| crystal | symmetry | theory | remark | energy of mixing from In2Si2O7 and In2Ge2O7 in the P21/c structure [meV/atom] |
|---|---|---|---|---|
| Ge1 In2 O7 Si1 | P2_1 | AM05 | doubtful: it includes the strain energy of another functional's geometry | 6.623 |